First-principles data

## beta-LiFePO4
the removal of an element (r²SCAN+U, with a rival that only a learned potential relaxed), in part estimated by learned potentials results
energy above rivals with all the Li removed: -23 meV per atom
energy above rivals once emptied of Li: -23 meV per atom

## orthorhombic LiNiVO4 (lithium nickel vanadium oxide) (space group Cmcm), element: Li
the removal of an element (r²SCAN+U, with a rival that only a learned potential relaxed), in part estimated by learned potentials results
energy above rivals with all the Li removed: 119 meV per atom
energy above rivals once emptied of Li: 119 meV per atom